{"formula": "TaO2F", "sg": "Imma", "case": "neutral F vacancy, 32-atom cell", "xc": "DFT (r2SCAN)", "remark": "doubtful", "M_tot per cell [Bohr magnetons]": 0.329, "largest single-site spin moment (m_max) [Bohr magnetons]": 0.045}
{"formula": "Au₂Cu", "sg": "I4/mmm, #139", "case": "substitutional Cd on the Au site, 1 in 18", "xc": "DFT (r2SCAN)", "remark": "doubtful", "ΔE_sub [eV]": -0.26}
{"formula": "Be₈PO₇", "sg": "Cm, #8", "case": "far pair", "xc": "PET-OMat-S (machine-learned potential)", "remark": "doubtful: the cell, or its vacuum, may be too small for this result", "pair association energy (negative favors association) [eV]": -1.496}
{"formula": "Co₃Ni", "sg": "P6₃/mmc, #194", "case": "neutral Ni vacancy, 24-atom cell, Co-rich", "xc": "vdW-DF-cx", "remark": "doubtful: it includes the strain energy of another functional's geometry", "defect formation energy [eV]": 2.38}
{"formula": "Ag₂In₃(100) surface", "sg": "C2/m, #12", "case": "4.5 Å film", "xc": "hybrid DFT (HSE06)", "computed energy gap [eV]": 0.00}
{"formula": "Ag₃Pd₃Cd₂", "sg": "Fmmm, #69", "xc": "DFT (r2SCAN)", "cell volume per atom [Å^3/atom]": 16.8}
{"formula": "TiMoC", "sg": "R3m, #160", "case": "substitutional B on the C site (site 2 of 2), 1 in 8", "xc": "MS-B86bl", "density of states within about 0.4 eV of the Fermi energy [states/eV per atom]": 0.731}
{"formula": "Ba₃Pd₂Cu₂", "sg": "C2/m, #12", "xc": "r²SCAN+SOC", "density of states within about 0.2 eV of the Fermi energy [states/eV per atom]": 0.362}
{"formula": "Cu3Au-type PdCu₃", "case": "substitutional Ta on the Cu site, 1 in 24", "xc": "DFT (r2SCAN)", "density of states within about 0.4 eV of the Fermi energy [states/eV per atom]": 0.292}
{"formula": "SrAgCrTe3", "sg": "P21/m", "case": "(010) surface, 4.2 Å film", "xc": "r²SCAN+rVV10", "computed energy gap [eV]": 0.00}
{"formula": "In₇As₂Sb₅", "sg": "C2/m, #12", "case": "neutral In vacancy (site 1 of 4), 42-atom cell, from the pure elements", "xc": "MACE-MPA-0 (machine-learned potential)", "defect formation energy [eV]": 0.58}
{"formula": "Pd2Bi", "sg": "Cmc21", "xc": "hybrid DFT (HSE06)", "density of states within about 0.4 eV of the Fermi energy [states/eV per atom]": 0.267}